First-principles data

| formula | space group | functional | result |
|---|---|---|---|
| monoclinic InRb2Br3 | #15 | r²SCAN+rVV10 | nearest neighbours (In–Br) 2.92 Å; nearest neighbours (Rb–Br) 3.40 Å |
| tetragonal Cu4MgSb2 | #136 | r²SCAN | nearest neighbours (Cu–Cu) 2.43 Å; nearest neighbours (Cu–Sb) 2.65 Å; nearest neighbours (Mg–Cu) 2.71 Å |
| orthorhombic Y2BaS4 | #63 | r²SCAN+rVV10 | nearest neighbours (Y–S) 2.65 Å; nearest neighbours (Ba–S) 3.06 Å |
| orthorhombic SnRaS3 | #62 | r²SCAN+rVV10 | nearest neighbours (Sn–S) 2.45 Å; nearest neighbours (Ra–S) 3.24 Å |
| orthorhombic AuLa6Ge2 | #71 | r²SCAN | nearest neighbours (Ge–Ge) 2.51 Å; nearest neighbours (La–Ge) 3.05 Å; nearest neighbours (La–Au) 3.17 Å |
| hexagonal Mn6HoGe6 | #191 | r²SCAN | nearest neighbours (Mn–Ge) 2.51 Å; nearest neighbours (Ge–Ge) 2.54 Å; nearest neighbours (Ho–Ge) 2.80 Å |
| NbMo2Si6 | C222 | r²SCAN | nearest neighbours (Si–Si) 2.53 Å; nearest neighbours (Mo–Si) 2.55 Å; nearest neighbours (Nb–Si) 2.59 Å |
| trigonal RuLiRbCl6 | #149 | r²SCAN+rVV10 | nearest neighbours (Ru–Cl) 2.34 Å; nearest neighbours (Li–Cl) 2.50 Å; nearest neighbours (Rb–Cl) 3.23 Å |
| rhombohedral Zn2LaCsBr8 | #148 | r²SCAN+rVV10 | nearest neighbours (Zn–Br) 2.32 Å; nearest neighbours (La–Br) 2.95 Å; nearest neighbours (Cs–Br) 3.87 Å |
| orthorhombic Ga4FeLa | #51 | r²SCAN | nearest neighbours (Fe–Ga) 2.33 Å; nearest neighbours (La–Ga) 3.09 Å |
| orthorhombic Ga3Ir4Mn | #47 | r²SCAN | nearest neighbours (Ir–Ga) 2.57 Å; nearest neighbours (Mn–Ir) 2.62 Å |
| MgHfIrGa | F-43m | r²SCAN | nearest neighbours (Hf–Ir) 2.79 Å; nearest neighbours (Mg–Ga) 2.79 Å; nearest neighbours (Mg–Ir) 2.79 Å |